Simulation summary

RhNi₃Sr₂Ge₄ (space group P4̄m2) by r2SCAN -> Ge 4p electron count per atom (filled states) 3.1, band center ε_4p − E_F of occupied Ge states -3.13 eV
CuKCsCl₄ (space group P2₁/m) by r²SCAN+U+rVV10 -> computed smallest direct gap 1.12 eV